DFT results

Calculations on MgTaN2 [#141] with DFT (r2SCAN) yield a ħω_p of 5.53 eV, a r.m.s. Fermi speed of 7.67 ×10⁵ m/s, a bulk resistivity × electron mean free path of 12.8 ×10⁻¹⁶ Ω m², a ħω_p,min of 2.83 eV, a maximum plasma energy ħω_p of 6.47 eV and a best-axis ρλ of 9.53 ×10⁻¹⁶ Ω m².

Calculations on KFeTiSe3 [#11] with DFT (r2SCAN) yield a density of electronic states at εF of 0.26 per eV per atom.